DFT results

We ran r2SCAN+rVV10 on K2Th3As3S2 [I4/mmm] and found that its bulk modulus is 59 GPa.
When the neutral point defect Va_Cu in KNa2CuGe3Si [#31] (Cu-rich limit) is calculated with DFT-r2SCAN, the formation energy is 1.09 eV.
When ordered GaSb0.5P0.5 (110) [#122] is calculated with DFT-r2SCAN, the ionization energy is 5.09 eV.
We ran r2SCAN+U on K2LiMgMnO4 [#70] and found that its net magnetic moment is 0.00 μB/atom.